DFT results

Li3V2O5 in C2/c, monoclinic; r2SCAN+U; theoretical bandgap: 0.69 eV
Cu2Pd4ThO8 in I4/mmm, tetragonal; DFT-r2SCAN; theoretical bandgap: 0.84 eV
LaYAg2Te4 in P-3m1, trigonal; DFT-HSE06; theoretical bandgap: 1.07 eV
CsK2LaCl6 in Fm-3m, cubic; DFT-HSE06; theoretical bandgap: 5.51 eV
LiGaSi2N4 in P2_1, monoclinic; DFT-HSE06; theoretical bandgap: 5.27 eV
BaSb2O4 in Pbcn, orthorhombic; DFT-HSE06; theoretical bandgap: 2.89 eV
La2ThGeSe3 in Cc; DFT-HSE06; theoretical bandgap: 0.63 eV
LuO(IO3) in C2/m, monoclinic; DFT-HSE06; theoretical bandgap: 4.07 eV